AuSn₂Sb(11-20) [R3m, No. 160], 4.1 Å thin film; PBEsol+D3(BJ) (remark: doubtful: it includes the strain energy of another functional's geometry); surface energy: 0.90 J/m2
In5PAs2Sb2 [Imm2], (100) surface, 8.8 Å film; DFT-r2SCAN; surface energy: 0.50 J/m2
delta-phase Y₄Zr₃O₁₂(0001), 8.8 Å thin film; SevenNet-0+D3(BJ) (machine-learned potential); surface energy: 1.16 J/m2
PuSb [Fm-3m], (001) surface, 15.3 Å film; PBEsol+SOC; surface energy: 0.78 J/m2